Computed values

Within r²SCAN, CuGaSr2 (R3m) is found to have a density of 3.84 g/cm^3, an energy above the lowest-energy combination of other phases of 17 meV per atom, a cohesive energy per atom of 2.86 eV per atom and a N(E_F) of 0.58 per eV per atom.
Within r2SCAN+rVV10, SeTe3 (C2/m) is found to have a density of 6.48 g/cm^3, an energy above the lowest-energy combination of other phases of 98 meV per atom, a cohesive energy per atom of 2.47 eV per atom and a N(E_F) of 0.51 per eV per atom.
Within r²SCAN, Hf2Zr2O (P4/mmm) is found to have a density of 9.99 g/cm^3, an energy above the lowest-energy combination of other phases of 54 meV per atom and a N(E_F) of 0.67 per eV per atom.
Within r²SCAN, P4PbSiZn2 (I-4) is found to have a density of 4.78 g/cm^3, an energy above the lowest-energy combination of other phases of 96 meV per atom and a cohesive energy per atom of 3.23 eV per atom.
Within r²SCAN, CGaTm3 (Pm-3m) is found to have a density of 9.15 g/cm^3, an energy above the lowest-energy combination of other phases of -67 meV per atom and a N(E_F) of 0.07 per eV per atom.
Within r²SCAN, GeO5Sc2 (C2/c) is found to have a density of 4.04 g/cm^3, an energy above the lowest-energy combination of other phases of 44 meV per atom and a cohesive energy per atom of 6.34 eV per atom.
Al5Cu5Pr2 (Pmmm) was studied in r²SCAN, where its density equals 6.00 g/cm^3, its energy above the lowest-energy combination of other phases equals 96 meV per atom and its N(E_F) equals 0.48 per eV per atom.
Within r2SCAN+rVV10, Hf2Se3S3 (Pm) is found to have a density of 6.39 g/cm^3, an energy above the lowest-energy combination of other phases of 63 meV per atom and a cohesive energy per atom of 5.09 eV per atom.
Within r²SCAN, Al5Pt3Th2 (Cmc2_1) is found to have a density of 10.29 g/cm^3, an energy above the lowest-energy combination of other phases of 50 meV per atom, a cohesive energy per atom of 5.72 eV per atom and a N(E_F) of 0.35 per eV per atom.
Nb2Ta2Ti (C2/m) was studied in PBEsol, where its density equals 11.39 g/cm^3, its energy above the lowest-energy combination of other phases equals 24 meV per atom and its N(E_F) equals 1.59 per eV per atom.
Within r²SCAN, B2Ir3Y (P6/mmm) is found to have a density of 14.23 g/cm^3, an energy above the lowest-energy combination of other phases of 13 meV per atom, a cohesive energy per atom of 7.07 eV per atom and a N(E_F) of 0.28 per eV per atom.
Ba3O5Sn (I4/mcm) was studied in r²SCAN, where its density equals 6.10 g/cm^3, its energy above the lowest-energy combination of other phases equals 111 meV per atom and its cohesive energy per atom equals 5.15 eV per atom.
Within r2SCAN+rVV10, GeS3Tl2 (P-1) is found to have a density of 6.06 g/cm^3, an energy above the lowest-energy combination of other phases of -7 meV per atom and a cohesive energy per atom of 3.50 eV per atom. Experimentally, it has a density of 5.95 g/cm³ (triclinic, calculated from measured cell, X-ray).
Within r2SCAN+rVV10, ilmenite-type sodium bismuthate is found to have a density of 6.61 g/cm^3, an energy above the lowest-energy combination of other phases of -11 meV per atom and a cohesive energy per atom of 3.77 eV per atom. Experiment gives it a density of 6.5 g/cm³ (given as relative density).
Cd5S4Se (I-4) was studied in r²SCAN, where its density equals 4.91 g/cm^3, its energy above the lowest-energy combination of other phases equals 4 meV per atom and its cohesive energy per atom equals 2.77 eV per atom.
Within r2SCAN+U, MoO6Sc2 (P4_2/mnm) is found to have a density of 4.45 g/cm^3 and an energy above the lowest-energy combination of other phases of 44 meV per atom.